First-principles data

Task: estimate the r²SCAN result for LaRh2Be2 (I4/mmm).
Answer: total magnetic moment per atom 0.00 Bohr magnetons per atom

Q: What does r²SCAN give for GaAlSi₂O₆ (Fmm2)?
A: The ΔHf is -2.71 eV atom⁻¹.

Task: estimate the r²SCAN result for TaRe (Pm-3m).
Answer: density 18.84 g/cm³, E_coh 8.26 eV atom⁻¹ and DOS at the Fermi level 0.20 per eV per atom

Q: What does r²SCAN give for GdPt3B2 (P6/mmm)?
A: The density is 14.94 g/cm³, the formation energy with respect to competing phases is 208 meV per atom, the E_coh is 6.18 eV atom⁻¹ and the DOS at the Fermi level is 0.40 per eV per atom.